- monoclinic vanadium tantalum oxide (VTaO4) (P21/c, no. 14): HSE06 calculated electronic band gap 2.33 eV